Simulation summary

| formula | system | functional | remark | result |
|---|---|---|---|---|
| adsorbed NH2 on Ru(0001) with preadsorbed O at 5.9 atoms/nm² | A = 1.02 nm² | r²SCAN+rVV10//rev-vdW-DF2 | the same calculation in rev-vdW-DF2 missed its lab check on clean surfaces | E_form using NH3 gas and H2 gas as references -0.49 eV; change in adsorption energy relative to the clean surface (positive = weaker binding) 0.32 eV |
| (CH3)3CN/Mo(111) adsorption system | - | optB88-vdW//rev-vdW-DF2 | the same calculation in rev-vdW-DF2 missed its lab check | ΔE_form with CH4, NH3 and H2 gases as the energy reference 1.37 eV |
| incoming H atom adsorbed on Rh(111) with 7.9 O per nm² already on the surface | A = 1.01 nm² | rev-vdW-DF2 | this method missed its lab check on clean surfaces; the search may have missed a lower arrangement of the layer | energy of formation from H2(g) -0.20 eV; change in adsorption energy relative to the clean surface (positive = weaker binding) 0.32 eV |